{"compound": "tantalum oxyphosphate", "space_group": "No. 9", "method": "r²SCAN", "net spin moment [μB/atom]": 0.0}